Simulation summary

formula & system & theory & remark & standard ΔG at 25 °C [kJ mol⁻¹] \\
\hline
aqueous conversion of [Cd(NH2OH)2(H2O)5]²⁺ (distorted pentagonal bipyramidal, singlet, ligand bound by 1 O on N and 1 amine N, protonated at O on N and amine N) to [Cd(NH2OH)2(H2O)3]²⁺ (trigonal bipyramidal, singlet, ligand bound by 2 amine N, protonated at O on N ×2) & balanced by liquid water; ligand, in any protonation state: hydroxylamine & ωB97M-V/SMD//B3LYP-D4 with no outer waters & not checked against measurements & -3.0 \\
the aqueous conversion of [Ce(HO2)(H2O)7]³⁺ (distorted capped square antiprismatic, singlet, ligand bound by 1 O and 1 OH, protonated at coordinated O) to [Ce(HO2)(H2O)8]³⁺ (bicapped square antiprismatic, singlet, ligand bound by 1 O and 1 OH, protonated at coordinated O) & balanced by liquid water; ligand, in any protonation state: peroxide & ωB97M-V/SMD//B3LYP-D4 with no outer waters & not checked against measurements & 18.4 \\
aqueous conversion of [Hf(C6H5O7)(OH)3]²⁻ (distorted octahedral, singlet, ligand bound by 1 alcohol OH and 2 carboxyl O, protonated at coordinated alcohol O) to [Hf(C6H5O7)(OH)3]²⁻ (octahedral, singlet, ligand bound by 1 alcohol O and 2 carboxyl O, protonated at carboxyl O) & ligand, in any protonation state: citrate & r2SCAN-D4/SMD//B3LYP-D4 with no outer waters & not checked against measurements & -0.3 \\
aqueous conversion of [Cu(NO3)(H2O)3] (tetrahedral, singlet, ligand bound by 1 O) to [Cu(NO3)(H2O)] (linear, singlet, ligand bound by 1 O) & balanced by liquid water; ligand, in any protonation state: nitrate & ωB97M-V/SMD//B3LYP-D4 with 12 explicit outer waters and a learned potential's vibrations & not checked against measurements; unsure by about 10 kJ/mol & 8.0 \\
aqueous conversion of [CoI(H2O)5]⁺ (octahedral, quartet) to [CoI(H2O)4]⁺ (trigonal bipyramidal, quartet) & balanced by liquid water & r2SCAN-D4/SMD//B3LYP-D4 with no outer waters & not checked against measurements & 12.5 \\
aqueous conversion of [Hf(HPO4)(OH)2(H2O)3] (pentagonal bipyramidal, singlet, ligand bound by 2 phosphoryl O, protonated at phosphoryl O) to [Hf(HPO4)(OH)2(H2O)3] (octahedral, singlet, ligand bound by 1 phosphoryl O, protonated at phosphoryl O) & ligand, in any protonation state: phosphate & PBE0-D3(BJ)/SMD//B3LYP-D4 with no outer waters & not checked against measurements & 0.7 \\
aqueous conversion of [NbO(O2)(OH)2(H2O)2]⁻ (distorted pentagonal bipyramidal, singlet, ligand bound by 2 O) to [NbO(O2)(OH)2]⁻ (trigonal bipyramidal, singlet, ligand bound by 2 O) & balanced by liquid water; ligand, in any protonation state: peroxide & PBE0-D3(BJ)/SMD//B3LYP-D4 with no outer waters & not checked against measurements & -26.6 \\
aqueous conversion of [Si(C9H6NO)(OH)3] (trigonal bipyramidal, singlet, ligand bound by 1 phenolic O and 1 ring N) to [Si(C9H6NO)(OH)3] (tetrahedral, singlet, ligand bound by 1 phenolic O) & ligand, in any protonation state: 8-hydroxyquinolinate & ωB97M-V/SMD//B3LYP-D4 with no outer waters & not checked against measurements & -0.8 \\
aqueous conversion of [Cu(C2H3O3)(H2O)4]⁺ (octahedral, doublet, ligand bound by 1 alcohol OH and 1 carboxyl O, protonated at coordinated alcohol O) to [Cu(C2H3O3)(H2O)5]⁺ (octahedral, doublet, ligand bound by 1 carboxyl O, protonated at alcohol O) & balanced by liquid water; ligand, in any protonation state: glycolate & ωB97M-V/SMD//B3LYP-D4 with no outer waters & not checked against measurements & 4.1 \\
aqueous conversion of [Ni(H2NSO3)(H2O)5]⁺ (octahedral, triplet, ligand bound by 1 amide N) to [Ni(H2NSO3)(H2O)4]⁺ (octahedral, triplet, ligand bound by 1 amide N and 1 sulfuryl O) & balanced by liquid water; ligand, in any protonation state: sulfamate & PBE0-D3(BJ)/SMD//B3LYP-D4 with no outer waters & not checked against measurements; a structure keeps a stray imaginary mode & 19.9 \\
aqueous conversion of [Mn(OH)3(H2O)3] (octahedral, quintet) to [Mn(OH)3(H2O)2] (square pyramidal, quintet) & balanced by liquid water & ωB97M-V/SMD//B3LYP-D4 with no outer waters & not checked against measurements & -0.7 \\
aqueous conversion of [Hg(C3H4N2)(H2O)5]²⁺ (distorted octahedral, singlet, ligand bound by 1 ring N, protonated at ring N) to [Hg(C3H4N2)(H2O)4]²⁺ (square pyramidal, singlet, ligand bound by 1 ring N, protonated at ring N) & balanced by liquid water; ligand, in any protonation state: pyrazole & ωB97M-V/SMD//B3LYP-D4 with no outer waters & not checked against measurements & -6.2 \\
aqueous conversion of [Ba(C2O4)(H2O)8] (tricapped trigonal prismatic, singlet, ligand bound by 1 carboxyl O) to [Ba(C2O4)(H2O)6] (dodecahedral, singlet, ligand bound by 2 carboxyl O) & balanced by liquid water; ligand, in any protonation state: oxalate & PBE0-D3(BJ)/SMD//B3LYP-D4 with no outer waters & not checked against measurements & -5.1 \\
the aqueous conversion of [TaCl2(OH)4]⁻ (octahedral, singlet) to [TaOCl2(OH)2]⁻ (square pyramidal, singlet) & balanced by liquid water & PBE0-D3(BJ)/SMD//B3LYP-D4 with no outer waters & not checked against measurements & 9.1 \\
the aqueous conversion of [Al(C2H3O3)(H2O)4]²⁺ (octahedral, singlet, ligand bound by 1 alcohol OH and 1 carboxyl O, protonated at coordinated alcohol O) to [Al(C2H3O3)(H2O)5]²⁺ (octahedral, singlet, ligand bound by 1 carboxyl O, protonated at alcohol O) & balanced by liquid water; ligand, in any protonation state: glycolate & ωB97M-V/SMD//B3LYP-D4 with no outer waters & not checked against measurements & 25.9 \\
aqueous conversion of [In(C5H10NO2S)(H2O)4]²⁺ (pentagonal bipyramidal, singlet, ligand bound by 1 amine N, 1 carboxyl O and 1 thioether S) to [In(C5H11NO2S)(OH)(H2O)4]²⁺ (octahedral, singlet, ligand bound by 1 carboxyl O, protonated at amine N) & balanced by liquid water; ligand, in any protonation state: L-methioninate & LC-ωPBE-D3(BJ)/SMD//B3LYP-D4 with no outer waters & not checked against measurements & 11.0 \\